DFT results

compound & symmetry & case & theory & remark & (0/-1) level relative to the valence band maximum [eV] & (0/-1) level's depth below the conduction band minimum [eV] \\
\hline
Mg2SiO4 & Cmc21 & Al on Si's site & r2SCAN with HSE06 band edges & further charges may be stable & 1.53 & 5.21 \\